| crystal | symmetry | case | method | volume [Å³/atom] |
|---|---|---|---|---|
| Pd5Ag3 | Cmmm | +1.6% uniaxial strain along [010] | rMS-RPBEl | 15.7 |